Calculated properties

[DFT (r2SCAN)] L21 Cu₂ZrAl: unscreened free-carrier plasma energy ħω_p = 5.47 eV, ħω of the lowest plasmon = 14.85 eV, interband threshold energy E_ib = 0.58 eV, plasmonic quality factor −ε_1/ε_2 at 633 nm = 0.00, solar absorptance of an opaque sample = 49 %, T_vis of a 10 nm film = 34 %